formula & symmetry & functional & result \\
\hline
SrSn$_3$S$_4$ & #6 & r²SCAN+rVV10 & m$_e$* (DOS) 0.53 m₀; effective DOS N$_c$ (T = 300 K) 9.8e+18 cm⁻³; CB1–CB2 separation 0.27 eV; valence-band hole effective mass 0.33 m₀; hole density-of-states effective mass 0.69 m₀; VB effective density of states at 300 K 1.4e+19 cm⁻³ \\
KNpGeO5 & C2/c & r²SCAN+U & maximum sphere-projected spin moment 1.82 μ_B; energy of the most stable non-altermagnetic spin configuration with respect to the most stable altermagnetic one -0.3 meV per magnetic atom \\
Cs$_3$KAu$_2$O & #71 & r²SCAN + SOC & spin-orbit-induced spin splitting in the valence band 0.00 meV; VB spin-splitting coefficient α 0.00 eV Å; spin splitting Δ$_{CB}$ 0.00 meV; conduction band spin splitting parameter α$_c$ 0.00 eV Å \\
C$_{30}$H$_{46}$ & #2 & r²SCAN+rVV10 & theoretical smallest direct band-gap energy E$_g$,dir 4.56 eV \\
Ba$_6$MgCu$_2$ & #71 & DFT (r2SCAN) & total magnetic moment per atom 0.03 μB per atom \\
KCrVCl6 & P-31c & r²SCAN+U+rVV10 & total magnetic moment per atom 0.67 μB per atom \\
Sc3(SeO3)4F & P63 & DFT (r2SCAN) & m$_e$* (DOS) 15 m₀; effective DOS N$_c$ (T = 300 K) 1.5e+21 cm⁻³; CB1–CB2 separation 0.00 eV; valence-band hole effective mass 11 m₀; hole density-of-states effective mass 12 m₀; VB effective density of states at 300 K 9.9e+20 cm⁻³ \\
C12H7BrCl2O3S & P-1 & r²SCAN+rVV10 & distance between the nearest carbon and hydrogen atoms 1.08 angstrom; d$_{NN}$(C–C) 1.39 angstrom; distance between the nearest carbon and oxygen atoms 1.39 angstrom; distance between the nearest oxygen and sulfur atoms 1.43 angstrom; distance between the nearest carbon and chlorine atoms 1.73 angstrom; distance between the nearest carbon and bromine atoms 1.89 angstrom \\
HfPd$_5$In$_2$ & #139 & DFT (r2SCAN) & theoretical SOC-corrected band gap 0.00 eV \\
SrAl2O4 & Pnma & DFT (r2SCAN) & energy above the convex hull 162 meV atom⁻¹; E$_{coh}$ per atom 6.07 eV atom⁻¹; ρ$_{calc}$ 4.80 g/cm3 \\
LaNiPtSb₂ & P4/nmm & DFT (r2SCAN) & spectral width of the indefinite-permittivity range 0.00 eV; average interband ε₂ between 800 and 2500 nm 32 \\
CaVSiO5 & C2/c & r²SCAN+U & second-order elastic constant C$_{11}$ 224 GPa; second-order elastic constant C$_{12}$ 80.5 GPa; second-order elastic constant C$_{13}$ 66.0 GPa; second-order elastic constant C$_{22}$ 334 GPa; second-order elastic constant C$_{23}$ 89.2 GPa; second-order elastic constant C$_{33}$ 273 GPa \\
RbHg$_2$MnCl$_8$ & #2 & r²SCAN+U+rVV10 & ΔH$_f$ -1.17 eV atom⁻¹ \\
Fr$_2$KMn$_2$F$_7$ & #139 & r²SCAN + SOC & MCA constant 0.034 MJ/m³; MAE 0.023 meV per magnetic atom \\
LaIr$_4$In & #216 & DFT (r2SCAN) & density of states at the Fermi energy including spin-orbit interaction 0.98 per eV per atom \\
Y$_2$As & #62 & r²SCAN+rVV10 & Bader volume averaged over Y sites 22.7 Å3; Bader volume averaged over As sites 32.2 Å3 \\
AgAu5Zn4 & P4/mmm & DFT (r2SCAN) & interband ε$_2$ at 3 eV 8.4; interband ε$_2$ at 5 eV 3.7 \\
La$_2$Pt$_3$InSi$_4$ & #115 & DFT (r2SCAN) & average Bader charge of La 1.58 e; average Bader charge of Pt -1.72 e; average Bader charge of In 0.32 e; average Bader charge of Si 0.42 e \\
La$_5$Te$_5$S & #12 & r²SCAN+rVV10 & spectral width of the indefinite-permittivity range 0.00 eV; average interband ε₂ between 800 and 2500 nm 7.1 \\
BaFe$_2$Nb$_2$(PO$_4$)$_6$ & #146 & hybrid DFT (HSE06) & theoretical smallest direct band-gap energy E$_g$,dir 4.17 eV \\
BaPb$_2$SnBr$_8$ & #10 & r²SCAN+rVV10 & energy above the convex hull 73 meV atom⁻¹; E$_{coh}$ per atom 3.28 eV atom⁻¹; ρ$_{calc}$ 4.88 g/cm3; formation energy with SOC -1.250 eV atom⁻¹ \\
AgInSbSe$_4$ & #74 & r²SCAN+rVV10 & ΔH$_f$ -0.35 eV atom⁻¹ \\
Li$_4$Zn$_2$GeSi & #187 & DFT (r2SCAN) & distance between the nearest zinc and germanium atoms 2.44 angstrom; distance between the nearest zinc and silicon atoms 2.44 angstrom; d$_{NN}$(Li–Li) 2.72 angstrom; distance between the nearest lithium and silicon atoms 2.74 angstrom \\
La$_2$ZnIn & #123 & DFT (r2SCAN) & electric field gradient (EFG) V$_{zz}$ at lanthanum nuclei 2.04 ×10²¹ V/m²; asymmetry parameter of the electric field gradient at La 0.00; magnitude of the La quadrupole coupling constant 10.2 MHz; frequency of the uppermost La NQR line 2.18 MHz; electric field gradient (EFG) V$_{zz}$ at zinc nuclei 2.01 ×10²¹ V/m²; asymmetry parameter of the electric field gradient at Zn 0.00 \\